Simulation summary

The point defect Hᵢ⁰ in vacancy-ordered double perovskite ZrRb₂Cl₆ (periodic cell with 36 atoms) was studied in r²SCAN (remark: doubtful), where its cell spin magnetic moment equals 1 μB.

The point defect Ba_Hf in scheelite HfGeO₄ (1 out of 4) was studied in DFT-LDA, where its cell spin magnetic moment equals 2 μB and its maximum local spin moment equals 0.221 μB.

Within PBEsol+U, Pd substituting for Li in LiLa2FeO6 in R-3 (1 in 4) (remark: not the ground state) is found to have a cell spin magnetic moment of 15 μB and a maximum local spin moment of 3.334 μB.

The point defect Si_P in ZnAgPO₄ in I-4, No. 82 (1 out of 5) was studied in TASK, where its cell spin magnetic moment equals 0.999 μB and its maximum local spin moment equals 0.138 μB.

Within GGA-PBEsol, the point defect Pd_Si in wurtzite-derived BeSiN₂ (1 out of 16) (remark: doubtful: the cell isn't fully relaxed) is found to have a cell spin magnetic moment of 2 μB and a maximum local spin moment of 0.606 μB.

The point defect Pt_Cu in Cu₂SrO₄ in I4₁/a, No. 88 (1 out of 8) was studied in r²SCAN, where its cell spin magnetic moment equals 1 μB and its maximum local spin moment equals 0.419 μB.

Within r²SCAN, F substituting for O (site 2 of 4) in MgZrTa2O8 in P2 (1 in 16) is found to have a cell spin magnetic moment of 1 μB.

P substituting for Ti in anatase TiO2 in I41/amd (1 in 10) was studied in r²SCAN (remark: doubtful), where its cell spin magnetic moment equals 0.181 μB and its maximum local spin moment equals 0.041 μB.

The point defect v_O⁰ (next to 1 Mn and 1 Ta) in TaMnBa₄O₈ in Cmmm, No. 65 (periodic cell with 28 atoms) was studied in r²SCAN, where its cell spin magnetic moment equals 8 μB and its maximum local spin moment equals 4.239 μB.

Sn substituting for Fe (site 1 of 2) in FeCl3 in P1 (1 in 8) was studied in rVV10, where its cell spin magnetic moment equals 4 μB and its maximum local spin moment equals 3.573 μB.

The point defect C_N in Ca₄N₂ClI in R-3m, No. 166 (1 out of 8) was studied in r²SCAN, where its cell spin magnetic moment equals 1 μB.

The point defect v_Pb⁰ (site 1 of 2) in Pb₂AlLiO₆ in R3, No. 146 (periodic cell with 40 atoms) was studied in LAK, where its cell spin magnetic moment equals 4 μB and its maximum local spin moment equals 0.669 μB.

The point defect Rh_Ge in cristobalite-like GeSe₂ in I-42d, No. 122 (1 out of 10) was studied in EV93, where its cell spin magnetic moment equals 0.997 μB and its maximum local spin moment equals 0.417 μB.

Within r2SCAN+rVV10, the point defect Mn_Ag in AgLaO in P4/nmm, No. 129 (1 out of 8) (remark: doubtful: the moment doesn't fit the electron count, so bands are partly filled on this k-mesh) is found to have a cell spin magnetic moment of 5.33 μB and a maximum local spin moment of 4.597 μB.

Within HSE, a neutral Gd vacancy in MgGd3AlS7 in P63 (24-atom cell) (remark: doubtful) is found to have a cell spin magnetic moment of 32.5 μB and a maximum local spin moment of 6.872 μB.

The point defect Fᵢ⁰ in IrCdRbCl₆ in P312, No. 149 (periodic cell with 27 atoms) was studied in GGA-PBEsol, where its cell spin magnetic moment equals 1 μB and its maximum local spin moment equals 0.200 μB.

The point defect Sb_Te in AcCsTe₂ in R-3m, No. 166 (25% Sb doping) was studied in r²SCAN, where its cell spin magnetic moment equals 1 μB.

The point defect v_Mg⁰ in ZnMgSSe in P6₃mc, No. 186 (periodic cell with 32 atoms) was studied in r²SCAN (remark: doubtful: the moment doesn't fit the electron count, so bands are partly filled on this k-mesh), where its cell spin magnetic moment equals 1.595 μB and its maximum local spin moment equals 0.219 μB.

Within GGA-PBEsol, the point defect Cr_Zn in zinc blende ZnS in F-43m, No. 216 (1 out of 16) is found to have a cell spin magnetic moment of 4 μB and a maximum local spin moment of 3.263 μB.

The point defect Ru_Ge in ilmenite-type MgGeO₃ (25% Ru doping) was studied in OFR2, where its cell spin magnetic moment equals 2 μB and its maximum local spin moment equals 1.448 μB.

Within GGA-PBEsol, the point defect N_C (site 6 of 8) in TiSi₇C₈ in Cm, No. 8 (1 out of 16) (remark: doubtful: the moment doesn't fit the electron count, so bands are partly filled on this k-mesh) is found to have a cell spin magnetic moment of 0.812 μB and a maximum local spin moment of 0.214 μB.

Within MS-PBEl, the point defect Ag_Cu in CuRb₂Cl₂Br₂ in P2₁/c, No. 14 (1 out of 4) (remark: doubtful: the moment doesn't fit the electron count, so bands are partly filled on this k-mesh) is found to have a cell spin magnetic moment of 2.493 μB and a maximum local spin moment of 0.508 μB.

Within DFT-LDA, the point defect Ta_Hf in HfPbK₂Se₄ in P2/m, No. 10 (1 out of 4) (remark: doubtful: the moment doesn't fit the electron count, so bands are partly filled on this k-mesh) is found to have a cell spin magnetic moment of 0.744 μB and a maximum local spin moment of 0.345 μB.

The point defect Al_Ta in perovskite TaKO₃ (1 out of 8) was studied in GGA-PBEsol (remark: doubtful: the moment doesn't fit the electron count, so bands are partly filled on this k-mesh), where its cell spin magnetic moment equals 1.331 μB and its maximum local spin moment equals 0.124 μB.